[r²SCAN+rVV10 with HSE06 band edges] ZnSe(110) (F-43m)/PbTiO3(100) (P4mm) heterojunction: valence offset (film less substrate) = 0.467 eV, conduction offset (film less substrate) = -0.0485 eV
[r²SCAN+rVV10 with HSE06 band edges] Zr(0001)/1L-SnO junction (remark: this method failed a lab check: a barrier's change between two contacts, against spectra): electron barrier = 1.59 eV, hole barrier = 2.40 eV